- amorphous ternary oxide containing gallium and zinc in a mole ratio of 5 to 1, Ga atom (neighbours O at 1.82, 1.85 and 1.86 Å; H at 1.67 Å; nearest metal Ga at 3.07 Å; 1.67 Å from the defect) at an O vacancy holding one H (charge 0; as H on metal; the missing O was bonded to 3 Ga; nearest metals Ga at 1.8 Å, Ga at 1.9 Å, Ga at 2.8 Å, Ga at 2.9 Å and Zn at 3.4 Å): LAK on r2SCAN geometries (remark: not checked against measurements; a learned potential made the glass; the structure isn't a minimum in HSE06; the isotropic part lacks core polarization; this form is never the stable one in HSE06) ⁶⁹Ga isotropic hyperfine coupling constant 352 MHz, smallest-magnitude principal component of the ⁶⁹Ga HFC tensor 328 MHz, intermediate-magnitude principal component of the gallium-69 hyperfine interaction 329 MHz, largest-magnitude ⁶⁹Ga A-tensor principal component 398 MHz
- amorphous ternary oxide containing gallium and zinc in a mole ratio of 2 to 1, Ga atom (neighbours O at 1.84, 1.89 and 1.89 Å; nearest metal Ga at 3.03 Å; 1.77 Å from the defect) with the most spin in its sphere at an O vacancy (charge +1; the missing O was bonded to 3 Ga; nearest metals Ga at 1.8 Å, Ga at 1.8 Å, Ga at 2.6 Å, Ga at 3.5 Å and Ga at 3.5 Å): LAK on r2SCAN geometries (remark: not checked against measurements; a learned potential made the glass; the isotropic part lacks core polarization; this form is never the stable one in HSE06) ⁶⁹Ga isotropic hyperfine coupling constant 2447 MHz, smallest-magnitude principal component of the ⁶⁹Ga HFC tensor 2374 MHz, intermediate-magnitude principal component of the gallium-69 hyperfine interaction 2375 MHz, largest-magnitude ⁶⁹Ga A-tensor principal component 2592 MHz
- amorphous InGaZnO4 of low density (5.53 g/cm³), Ga atom (neighbours O at 1.81, 1.85, 1.85 and 1.93 Å; nearest metal Zn at 2.88 Å; 6.28 Å from the defect) at an O vacancy holding one H (charge 0; as H on metal; the missing O was bonded to 1 In, 1 Ga and 1 Zn; nearest metals Zn at 1.8 Å, In at 2.4 Å, Ga at 2.8 Å, In at 3.2 Å and Zn at 3.4 Å): HSE06 on r2SCAN geometries (remark: not checked against measurements; a learned potential made the glass; it may ionize in a larger cell; this method's Ga and In couplings were 30 to 70% too small in two measured radicals; the isotropic part lacks core polarization; this form is never the stable one in HSE06) ⁶⁹Ga isotropic hyperfine coupling constant 57.5 MHz, smallest-magnitude principal component of the ⁶⁹Ga HFC tensor 55.8 MHz, intermediate-magnitude principal component of the gallium-69 hyperfine interaction 56.2 MHz, largest-magnitude ⁶⁹Ga A-tensor principal component 60.6 MHz
- amorphous mixed oxide of indium, gallium and zinc in the atomic proportions 1:4:1, Ga atom (neighbours O at 1.81, 1.83, 1.83 and 1.86 Å; nearest metal Zn at 3.07 Å; 4.37 Å from the defect) at an O vacancy (charge +1; the missing O was bonded to 2 Ga and 1 Zn; nearest metals Zn at 1.8 Å, Ga at 1.8 Å, Ga at 2.3 Å, Zn at 3.5 Å and In at 3.6 Å): HSE06 on r2SCAN geometries (remark: not checked against measurements; a learned potential made the glass; this method's Ga and In couplings were 30 to 70% too small in two measured radicals; the isotropic part lacks core polarization; this form is never the stable one in HSE06) ⁶⁹Ga isotropic hyperfine coupling constant 52.4 MHz, smallest-magnitude principal component of the ⁶⁹Ga HFC tensor 49.5 MHz, intermediate-magnitude principal component of the gallium-69 hyperfine interaction 49.8 MHz, largest-magnitude ⁶⁹Ga A-tensor principal component 57.9 MHz
- amorphous form of Ga2O3, Ga atom (neighbours O at 1.81, 1.85, 1.89 and 1.90 Å; nearest metal Ga at 2.91 Å; 4.27 Å from the defect) at an O vacancy (charge +1; the missing O was bonded to 3 Ga; nearest metals Ga at 1.8 Å, Ga at 1.9 Å, Ga at 2.6 Å, Ga at 3.1 Å and Ga at 3.5 Å): r²SCAN (remark: not checked against measurements; a learned potential made the glass; this method's Ga and In couplings were 30 to 70% too small in two measured radicals; the isotropic part lacks core polarization; this form is never the stable one in HSE06) ⁶⁹Ga isotropic hyperfine coupling constant 116 MHz, smallest-magnitude principal component of the ⁶⁹Ga HFC tensor 111 MHz, intermediate-magnitude principal component of the gallium-69 hyperfine interaction 112 MHz, largest-magnitude ⁶⁹Ga A-tensor principal component 126 MHz
- amorphous ternary oxide containing gallium and zinc in a mole ratio of 1 to 1, Ga atom (neighbours O at 1.83, 1.83, 1.85 and 1.87 Å; nearest metal Ga at 2.77 Å; 4.59 Å from the defect) at an O vacancy (charge +1; the missing O was bonded to 2 Ga and 1 Zn; nearest metals Ga at 1.8 Å, Zn at 2.0 Å, Ga at 2.7 Å, Ga at 3.5 Å and Ga at 3.6 Å): HSE06 on r2SCAN geometries (remark: not checked against measurements; a learned potential made the glass; this method's Ga and In couplings were 30 to 70% too small in two measured radicals; the isotropic part lacks core polarization; this form is never the stable one in HSE06) ⁶⁹Ga isotropic hyperfine coupling constant 18.0 MHz, smallest-magnitude principal component of the ⁶⁹Ga HFC tensor 16.8 MHz, intermediate-magnitude principal component of the gallium-69 hyperfine interaction 17.2 MHz, largest-magnitude ⁶⁹Ga A-tensor principal component 20.1 MHz
- amorphous ternary oxide containing indium and gallium in a mole ratio of 1 to 5, Ga atom (neighbours O at 1.84, 1.89, 1.91 and 1.93 Å; nearest metal Ga at 3.13 Å; 4.45 Å from the defect) at an O vacancy (charge +1; the missing O was bonded to 2 In and 2 Ga; nearest metals Ga at 2.1 Å, In at 2.2 Å, In at 2.2 Å, Ga at 2.6 Å and Ga at 3.1 Å): r²SCAN (remark: not checked against measurements; a learned potential made the glass; this method's Ga and In couplings were 30 to 70% too small in two measured radicals; the isotropic part lacks core polarization; this form is never the stable one in HSE06) ⁶⁹Ga isotropic hyperfine coupling constant 131 MHz, smallest-magnitude principal component of the ⁶⁹Ga HFC tensor 127 MHz, intermediate-magnitude principal component of the gallium-69 hyperfine interaction 127 MHz, largest-magnitude ⁶⁹Ga A-tensor principal component 138 MHz